Computed values

bulk diffusion of Se in fcc Ag / RPBE (remark: the same calculation in r2SCAN missed its lab check) / activation energy for migration of the Se–vacancy pair on Ag sites 0.51 eV